First-principles data

formula & system & theory & remark & result \\
\hline
a free-standing (110) film of 6 cation layers cut from tetragonal (P42/nmc) ZrO2 & indexed on a 3.6 × 3.6 × 5.2 Å cell, at +1.5% biaxial strain, bare, held to its symmetry & r²SCAN+rVV10 & not checked against measurements; keeps its phase only while its symmetry is held & mean cation Bader charge Q_B in cation layer 1 from the surface, averaged over the upper and lower faces 2.61 e; mean cation Bader charge Q_B in cation layer 2 from the surface, averaged over the upper and lower faces 2.68 e; mean cation Bader charge Q_B in cation layer 3 from the surface, averaged over the upper and lower faces 2.68 e \\
free-standing (110) slab of polar orthorhombic (Pca21) Hf0.5Zr0.5O2 with 8 cation layers & c as the polar axis, Hf layers alternating with Zr layers, each surface carrying 3 adsorbed HCl per 37 Å² & r²SCAN+rVV10 & not checked against measurements & mean cation Bader charge Q_B in cation layer 1 from the surface, averaged over the upper and lower faces 2.63 e; mean cation Bader charge Q_B in cation layer 2 from the surface, averaged over the upper and lower faces 2.65 e; mean cation Bader charge Q_B in cation layer 3 from the surface, averaged over the upper and lower faces 2.67 e; mean cation Bader charge Q_B in cation layer 4 from the surface, averaged over the upper and lower faces 2.67 e \\
substrate-free HfO2 film 5 cation layers thick, cut parallel to the (-111) plane of the monoclinic P21/c crystal & 6 H2O(ads) per side per cell, cell area 44 Å² & r²SCAN+rVV10 & not checked against measurements & mean cation Bader charge Q_B in cation layer 1 from the surface, averaged over the upper and lower faces 2.66 e; mean cation Bader charge Q_B in cation layer 2 from the surface, averaged over the upper and lower faces 2.65 e; mean cation Bader charge Q_B in cation layer 3 from the surface, averaged over the upper and lower faces 2.66 e \\